First-principles data

Ba2Sn2Sb3 (P-1), neutral V(Sb) defect (site 2 of 3), 28 atoms per supercell, pure elements as reference
functional: PET-OMAD-S (machine-learned potential)
formation energy: 0.30 eV

Zn3Se2Te (P3m1), neutral O(i) defect, 48 atoms per supercell, pure elements as reference
functional: SCAN+rVV10
remark: doubtful: it includes the strain energy of another functional's geometry
formation energy: -0.64 eV

CrPt6Sb (P4/mmm), neutral Sb vacancy, 32-atom cell, from the pure elements
functional: DFT-PBEsol
formation energy: 1.22 eV

ZrPdTe4 (P-3m1), neutral Te(Zr) defect, 24 atoms per supercell, pure elements as reference
functional: PET-OMat-S (machine-learned potential)
remark: doubtful: it includes the strain energy of another functional's geometry
formation energy: 3.53 eV

LiAcSbH (P3m1), neutral V(Sb) defect, 32 atoms per supercell, pure elements as reference
functional: MACE-MPA-0 (machine-learned potential)
formation energy: 3.47 eV

Mg3RhAg (Cmcm), neutral C(i) defect, 30 atoms per supercell, pure elements as reference
functional: DFT-r2SCAN
formation energy: 1.51 eV

KCuS (P63/mmc), neutral Cu(i) defect, 24 atoms per supercell, pure elements as reference
functional: DFT (LDA)
remark: doubtful: it includes the strain energy of another functional's geometry
formation energy: 2.72 eV

CsLiTeCl6 (P312), neutral Cl(i) defect, 27 atoms per supercell, pure elements as reference
functional: DFT-PBEsol
remark: doubtful: the cell, or its vacuum, may be too small for this result
formation energy: 0.65 eV